## cubic SrMn3Sn4O12 (Im-3)
PBE+U results
V/N: 13 Å3/atom